When a Ti atom (bonded to 1 O at 1.97 Å and 5 N at 2.05 to 2.21 Å; bonded to the added O; in the electrode's outer plane) at interstitial O (1.9 Å into the amorphous Al2O3 from the electrode's outer plane) in a stack of amorphous Al2O3 between TiN(001) electrodes is calculated with LAK ΔSCF on r2SCAN geometries (remark: atoms' shifts narrowly missed their lab check; one small model of the interface; the stack has a lower, rebuilt form; includes a wider rearrangement of the stack), the core-level Ti 2p binding-energy shift (relative to the same atom without the defect) is 0.31 eV.
When a Ti atom (bonded to 1 H at 2.03 Å, 2 C at 2.10 to 2.11 Å and 2 Al at 2.80 to 2.96 Å; bonded to the added H; 4.1 Å into the electrode from the electrode's other outer plane) at interstitial H (4.1 Å into the electrode from the electrode's outer plane) in a stack of monoclinic HfO2(001) between Ti3AlC(001) electrodes is calculated with LAK ΔSCF on r2SCAN geometries (remark: atoms' shifts narrowly missed their lab check; one small model of the interface; the stack's own moments are left out), the core-level Ti 2p binding-energy shift (relative to the same atom without the defect) is -0.04 eV.